A vacancy of O in θ-Al2O3 in C2/m (on the O site with 3 Al neighbours at a mean 1.79 Å, net spin 0 μB at charge 0 and 1 μB at charge -1) was studied in DFT-r2SCAN (remark: one charge would lose its carrier to a band; such energies were too low in their lab check), where its vertical defect-to-conduction-band transition energy, initial charge -1 equals 1.15 eV and its vertical optical emission energy, defect to valence band, charge -1 before capture equals 4.42 eV.